Calculated properties

Compound & Symmetry & System & Method & me* [m_e] \\
\hline
anti-Ruddlesden-Popper Sr₄P₂O & I4/mmm, tetragonal & (001) in-plane biaxial strain of +3% & PBE+D3 & 0.27 \\
lead hafnium titanium oxide (Pb₂HfTiO₆) & Pmm2, orthorhombic & (001) plane strained biaxially by +1.6%, remaining dimensions unchanged & PBE+U & 0.33 \\
indium gallium aluminum phosphide (InGaAlP₃) & P3m1, trigonal & - & revPBE & 0.13 \\
indium gallium aluminum nitride (InGaAl₂N₄) & Pm, monoclinic & - & PBEsol & 0.19 \\